{"compound": "Cu2Ag3Co", "space_group": "C2/m, #12", "method": "DFT-PBEsol", "wavenumber of the lowest-lying optical phonon at the Brillouin zone centre (negative if imaginary) [1/cm]": 79.43}
{"compound": "Cu7LaO12", "space_group": "Im-3, #204", "system": "Pt-on-Cu substitution (6-fold site), on 1 of 14 sublattice sites", "method": "r2SCAN+rVV10+SOC", "remark": "doubtful: it includes the strain energy of another functional's geometry", "substitution energy [eV]": -0.55}
{"compound": "Pd5TiSb", "space_group": "P4/mmm, #123", "system": "Cd-on-Sb substitution, on 1 of 4 sublattice sites", "method": "DFT-PBEsol", "substitution energy [eV]": 0.05}
{"compound": "TlK2PO4", "space_group": "I-42m, #121", "method": "hybrid DFT (HSE06)", "V/N [Å3/atom]": 18.2}